Simulation summary

- bare Ru(0001) surface, C atom (bonded to 2 H, N and C; one of 4 alike) of intact adsorbed SiH2(NEt2)2, areal coverage of 0.63 per square nanometer: RPBE ΔSCF on r2SCAN+rVV10 geometries (remark: not checked against measurements; at best metastable, as a reacted form is lower) core-level C 1s binding-energy shift (relative to C bonded to 2 H, N and C in gaseous SiH2(NEt2)2, after adding the adsorbate-free surface's work function) -1.09 eV
- ZnO (P63mc) at a doping level of 1.2×10²¹ cm⁻³ (2.78% substitution of Zn by Ge), periodic dopant array, charge state q = 0, cell fixed to the undoped r2SCAN lattice, local symmetry 3m, no SOC: LAK on r2SCAN geometries (remark: not checked against measurements; another form is close in energy, and other methods may prefer it) zone-folding-corrected Fermi velocity ratio v_F(doped)/v_F(undoped band) 0.99, unfolded-band spectral weight at k_F 91 %, Ge band character at E_F 4.0 %, wavefunction weight of the undoped band on the replaced atom at k_F 1.2 %
- a-GeSe2, reaction Se-Se + HBr → Se-Br + H-Se of one molecule with one Se-Se bond, lowest among the bonds of this kind examined: r2SCAN+rVV10 (remark: this method missed its lab check on reaction energies; a learned potential made the glass) reaction energy ΔE referenced to the isolated molecule and the bare glass, negative if favorable -0.13 eV
- slab model of the orthorhombic Pca21 ZrO2 (011) surface (free-standing, 12 cation layers), polar axis [001], coverage of 3 H2O per 38 Å² on each face, with 1 H⁺ per 38 Å² shifted from the positive face to the negative face: r2SCAN+rVV10 (remark: not checked against measurements) surface stress along the 5.27 Å cell edge (tensile positive) -0.20 N/m, surface stress ⊥ 5.27 Å cell edge (+ tensile, − compressive) 1.35 N/m, absolute shear surface stress along the 5.27 Å lattice vector 0.10 N/m
- tetragonal (P42/nmc) Hf0.75Zr0.25O2 with Si on 3.12% of the cation sites, stress-free, one quasi-random Hf23Zr8SiO64 cell: r2SCAN+rVV10 (remark: the tetragonal cell is distorted, and is tetragonal only on average; the atoms moved further after the cell was relaxed, which leaves some stress) V per cation 33.04 Å³
- substitutionally Cl-doped w-CdSe (P6₃mc), Cl_Se at 2.78% site fraction of the Se sublattice, 4.9×10²⁰ cm⁻³, periodic dopant array, charge state q = 0, cell fixed to the undoped r2SCAN+rVV10 lattice, no SOC: r2SCAN (remark: not checked against measurements) E_V(doped) − E_V(undoped) with the host cores aligned -0.036 eV, Bloch character retained by the valence band edge 94 %, Cl-projected weight of the valence-band edge 0.2 %, ΔE_CBM (doped minus undoped, host cores aligned) -0.068 eV, spectral weight retained by the conduction band edge 99 %, atom-projected weight of Cl at the conduction band edge E_C 0.9 %
- hydroxyl-covered α-Al2O3(0001) surface bearing 15.3 bridging OH groups nm⁻², reaction O-H* + MnCp2 → O-Mn(C5H5)* + CpH (first ligand exchange), periodic surface cell, 1.37 nm²: r2SCAN+rVV10 (remark: not checked against measurements) adsorption energy before reaction, E(adsorbed) − E(separated) -1.12 eV, E(separated products) − E(separated reactants) 0.36 eV, ΔE_rxn from the separated reactants to the separated products, at the most favourable site found -0.70 eV, energy change from separated reactants to products still adsorbed on the surface -0.28 eV, energy cost of desorbing the gaseous product from the surface 0.64 eV
- β-Si3N4 [P63/m, hexagonal], Hf(Si)-C(Si), charge +1, spin 1/2, about C1 symmetry, nucleus: N with 2 Si at 1.70 to 1.71 Å and 1 Hf at 1.99 Å, 2.67 Å from the atom with the most spin: DD-PBE0 on HSE06 geometries a_iso(¹⁴N) 10.3 MHz, nitrogen-14 anisotropic hyperfine parameter (A∥ − a)/2 6.41 MHz, N↑ − N↓ in the atom's Voronoi cell 0.114 electrons
- anatase TiO2 with 3 V for Ti and 1 Li for Ti in 16 formula units, lowest arrangement found, stress-free, space group P1, the ideal anatase cell's axes a ≤ b: r2SCAN+rVV10 (remark: this method missed its lab check; the cell is polar, so this may be a frozen ferroelectric's response) soft TO mode frequency for E ∥ a 71 cm-1, wavenumber of the soft transverse optical phonon polarised along b 63 cm-1, wavenumber of the soft transverse optical phonon polarised along c 346 cm-1, proportion of the ionic dielectric response along a arising from the soft phonon 0.16, fraction of the b-axis ionic permittivity due to the soft mode 0.26, c-axis soft-mode contribution normalized to the c-axis ionic dielectric constant 0.18
- 4H-SiC, C(Si)-Al(Si), 4H polytype, charge 0, spin 1/2, on the quasi-cubic site of Si and the quasi-cubic site of Si, about C1 symmetry, nucleus: Si with 4 C at 1.87 to 1.94 Å, 1.94 Å from the atom with the most spin: HSE06 (remark: the isotropic part lacks core polarization) ²⁹Si isotropic hyperfine coupling constant 29.9 MHz, ²⁹Si anisotropic hyperfine parameter b (with A∥ = a + 2b) -2.46 MHz
- SiI2OCH(CH3)2* dissociation to SiIOCH(CH3)2* + I* on the Ti5Si3(0001) surface exposing both Si and Ti: optB88-vdW//rev-vdW-DF2 (remark: not checked against measurements; the program warned about an electronic state) surface reaction energy ΔE, each adsorbate in its own cell -1.38 eV
- amorphous In2O3, In atom (bonded to 6 O at 2.07 to 2.27 Å), melt-quench model no. 7, without defects: LAK on r2SCAN geometries (remark: such values missed their lab check, which had only other elements; a learned potential made the glass) ¹¹⁵In quadrupolar coupling constant C_Q 92 MHz
- clean Ge(111)-2x2, adatom model, reaction SiH3CH3(g) → SiH3* + CH3* (dissociative adsorption; SiH3 goes to the Ge rest atom and CH3 to the Ge adatom) at an adatom and the nearest rest atom (bare Ge and bare Ge), periodic surface cell, 1.66 nm²: r2SCAN+rVV10 ZPE contribution to the surface reaction barrier E_a, referenced to the adsorbed reactant -0.03 eV, ΔE_ZPE of the TS with respect to the separated reactants -0.02 eV, zero-point correction to E_ads before reaction 0.02 eV, ΔZPE of reaction (separated reactants → product) 0.02 eV
- O-deficient site (V_O) with 2 H added, close to the a-HfO2/a-SiO2 interface, 2.7 Å into the a-HfO2 from interface 1: HSE06 (remark: one site in one model; the passivant doesn't stay bonded at the defect; this method missed its lab check) 177Hf isotropic hyperfine interaction at the main spin-bearing atom, charge state +3 163.4 MHz
- complexation of aqueous [ReO3(OH)(H2O)] by C2H4O2 to form [ReO3(C2H4O2)(OH)] with loss of H2O, ligand, in any protonation state: acetate: PBE0-D3(BJ)/SMD//B3LYP-D4 with 12 explicit outer waters (remark: not checked against measurements, and ωB97M-V/SMD's mean absolute error on binding constants is 2.5 log units; a species may have a lower form) log_10 K (25 °C) -2.6
- α-quartz SiO2 [P3221], P on Si's site next to Zr on Si's site, charge 0, spin 1/2, about C1 symmetry, nucleus: O with 1 P at 1.58 Å and 1 Zr at 1.99 Å, 1.58 Å from the atom with the most spin: DD-PBE0 on HSE06 geometries (remark: this charge is never the stable one) ¹⁷O isotropic hyperfine coupling constant -9.34 MHz, electron–nuclear dipolar coupling constant T for ¹⁷O (A∥ = A_iso + 2T) -3.31 MHz, ¹⁷O C_Q -5.51 MHz, N↑ − N↓ in the atom's Voronoi cell 0.018 electrons